DFT results

Within r2SCAN+rVV10, Cs6Au3HBr2 (C2/m) is found to have a first-neighbor distance r(Cs–H) of 3.30 Å, a first-neighbor distance r(Cs–Au) of 3.52 Å and a first-neighbor distance r(Cs–Br) of 3.56 Å. Ba3Cr2TaO9 (Ama2) was studied in r2SCAN+U, where its splitting between the top valence band and the next same-spin band equals 0.08 eV. triclinic FeTi₅(PO₄)₆ (P1, No. 1) was studied in r2SCAN+U shifted to the HSE06 gap, where its index of refraction at 589 nm for light polarized 33° from the c-axis equals 1.17, its index of refraction at 589 nm along a principal axis tilted 54° from b equals 1.78 and its real part of the refractive index at 589 nm with the electric field 58° off the a axis equals 1.80. Within r2SCAN meta-GGA, hexagonal V₁₂P₇ (P-6, No. 174) is found to have a ρ × λ (worst axis) of 53.5 ×10⁻¹⁶ Ω m².